{"formula": "orthorhombic Ti3ON2", "sg": "No. 71", "xc": "anisotropic Eliashberg theory in r2SCAN", "T_c (anisotropic Eliashberg, r2SCAN) [K]": 21.7}
{"formula": "CsSnICl2", "sg": "P4/mbm", "xc": "G0W0 from r2SCAN (with r2SCAN's spin-orbit coupling added)", "theoretical E_g^dir (G0W0+SOC) [eV]": 1.48, "theoretical energy of the minimum direct gap above E_g in G₀W₀ with SO coupling [eV]": 0.00}
{"formula": "orthorhombic ordered Ba0.75Sr0.25Sn0.75Si0.25", "sg": "No. 31", "xc": "r2SCAN meta-GGA", "formation energy from the elements [eV/atom]": -0.72}
{"formula": "trigonal Y2NH2", "sg": "No. 164", "xc": "DFT (PBEsol)", "mass per unit volume [g/cc]": 5.20, "density of states at the Fermi level [per eV per atom]": 0.30}
{"formula": "Ba4OI6", "sg": "P63mc", "xc": "r2SCAN+rVV10", "theoretical band gap [eV]": 4.42}
{"formula": "AgScF6", "sg": "P21/c", "xc": "HSE06 hybrid DFT", "theoretical band gap [eV]": 2.59}
{"formula": "hexagonal Nb2PTe2", "sg": "No. 194", "xc": "r2SCAN+rVV10", "largest principal plasma frequency [eV]": 3.09, "plasma frequency spread Δω_p (max − min) [eV]": 1.84}
{"formula": "tetragonal Ra4PtSe3", "sg": "No. 123", "xc": "r2SCAN+rVV10", "mass per unit volume [g/cc]": 7.28, "energy above the convex hull of competing phases [meV atom⁻¹]": 49, "cohesive energy per atom [eV/atom]": 4.44}